MnS (manganese(II) sulfide) (No. 225), (110) face, 5.1 Å film by DFT-LDA → magnetic moment per atom 1.5 μ_B/atom
Co (Fm-3m) by optB88-vdW → magnetic moment per atom 1.6 μ_B/atom; vs experiment: saturation moment per atom = 1.7 μB (close-packed cubic)